First-principles data

compound; case; method; remark; transition-state Hirshfeld charge of the reacting oxygen atom [e]; transition-state Hirshfeld charge of the reacting fluorine atom [e]; transition-state Hirshfeld charge of the reacting hydrogen atom [e]; change in surface-normal dipole per cell with products adsorbed vs. the pre-reaction surface (outward positive) [e Å]
TMS-functionalized amorphous SiO2 with 2.1 O-TMS groups/nm² and 2.1 OH groups/nm²; etch step (*O)3Si(OH) + HF(g) → (*O)2SiF(OH) + *OH (HF breaking the Si-O back bond), Si site with initial Si-O bond lengths of 1.60, 1.61, 1.62 and 1.65 Å, cleavage of the 1.60 Å bond, 1.45 nm² surface cell; r2SCAN+rVV10; "one patch of a glass that a learned potential made; one site of one small amorphous model"; -0.20; -0.19; 0.13; 0.06